First-principles data

- Zr4Ti3NbGe4 (zirconium titanium niobium germanide) (I-42m): PBEsol formation energy -0.80 eV per atom
- MoZrSnSe6 (R3): optB86b-vdW (remark: doubtful: it includes the strain energy of another functional's geometry) formation energy -0.63 eV per atom